[RPBE] rhombohedral Ba₁₃O₃₉W₁₀ (0001) [R3̄m, no. 166] (remark: on the first side of (0001), next to O): E_ads(dissociated H₂, adjacent fragments, RPBE) = 2.18 eV
[RPBE] monoclinic Au₁₁Mg₆ReSc₆Sn₁₂ (100) [Pm, no. 6] (remark: on the first side of (100), nearest to Au and Sn): E_ads(dissociated H₂, adjacent fragments, RPBE) = 0.07 eV
[RPBE] orthorhombic Ge₂NiY (131) [Cmcm, no. 63] (remark: on (131), next to Ni and Y): E_ads(dissociated H₂, adjacent fragments, RPBE) = 0.13 eV
[RPBE] tetragonal Pt₂TiZn (112) [I4/mmm, no. 139] (remark: on (112), next to Pt and Ti): E_ads(dissociated H₂, adjacent fragments, RPBE) = -0.15 eV
[RPBE] cubic CuGaPt₆ (111) [Fm3̄m, no. 225] (remark: on the Pt3Cu side of (111), next to Cu and Pt): E_ads(dissociated H₂, adjacent fragments, RPBE) = -0.64 eV
[RPBE] hexagonal Co₂Ir₃ (0001) [P6₃/mmc, no. 194] (remark: on (0001), next to Ir): E_ads(dissociated H₂, adjacent fragments, RPBE) = -0.41 eV
[RPBE] Cu12Ga3Al [Im-3m], (111) surface (remark: on (111), next to Al and Cu): E_ads(dissociated H₂, adjacent fragments, RPBE) = 0.44 eV
[RPBE] CuNi40IrTe32 [Pm], (001) surface (remark: on the CuIrTe6 side of (001), next to Ir): E_ads(dissociated H₂, adjacent fragments, RPBE) = -0.22 eV